Computed values

orthorhombic PdAu3 (Pmm2, orthorhombic) by BEEF-vdW => DOS within ~0.4 eV of EF 0.359 states/eV per atom
hexagonal V2NAs (11-20) surface (P63/mmc, hexagonal), 7.6 Å film by DFT-HSE06 => work function 4.70 eV
In2Al2As2PSb (Cm) by HISS (remark: doubtful: it includes the strain energy of another functional's geometry) => ΔH_mix relative to In2Al2P3Sb (Cm) and In2Al2As3Sb (Cm) 1.620 meV atom⁻¹
SrAu6Ge (R-3m), (11-20) surface, 17.1 Å film by DFT-PBEsol => surface energy per unit area 0.90 J m-2
orthorhombic V2Ru2Ga (010) surface (Cmcm, orthorhombic), 10.6 Å film by HISS => DOS within ~0.2 eV of EF 0.577 states/eV per atom
trigonal Pd2InS3 (P-3m1, trigonal), substitutional C on the S site, 1 in 18 by DFT-r2SCAN => lattice parameter along the a axis 7.143 Å, unit cell dimension c 5.097 Å, mean distance between the dopant and its 4 nearest neighbours 2.131 Å, ΔV/V (per-atom volumes) -1.713 %
211 MAX phase Ta2AlC, substitutional Zr on the Ta site, 25% Zr by SCAN => DOS within ~0.4 eV of EF 0.314 states/eV per atom
monoclinic Li2MgZrSe4 (P2/m, monoclinic) by DFT-r2SCAN => average volume per atom 20.7 Å^3/atom
monoclinic ordered RbCl0.8I0.2 (100) surface (C2/m, monoclinic), 6.8 Å film by HSE12s => computed direct band gap 4.212 eV
monoclinic Hg2Zn3S4Se (Cm, monoclinic) by BEEF-vdW => average electron effective mass 0.09 mₑ
tetragonal Y4Ga2O (100) surface (I4/mmm, tetragonal), 4.5 Å film by DFT-r2SCAN (remark: doubtful: the cells may differ in a second way, such as a distortion that only some of them made, so their differences needn't come from the stated change) => slab thickness between the outermost nuclei 3.007 Å
tetragonal SrRhGe3 (100) surface (I4mm, tetragonal), 8.8 Å film by r2SCAN+SOC => DOS within ~0.2 eV of EF 0.542 states/eV per atom